DFT results

GGA-PBE run on HfTiSi2 (space group Pmc21), (010) surface, 10.2 Å film finished: work function = 3.64 eV
BLYP run on C54-TiSi2(001) surface, 10.6 Å film finished: work function = 3.13 eV [experiment: TiSi2 (Fddd): work function 3.95 eV]
PBE+D3(BJ) run on AgCuIn4(100) surface (space group I422), 10.2 Å film finished: work function = 3.91 eV
LDA run on CuGaAl (space group F-43m), (110) surface, 12.2 Å film finished: work function = 4.73 eV